At the PBEsol level, TiSn5In2O2 (I4/mmm) (remark: doubtful: the cell and its end members may not have kept one structure) shows an energy of mixing from Ti3InO and Sn3InO in the Pm-3m structure of 23.43 meV/atom.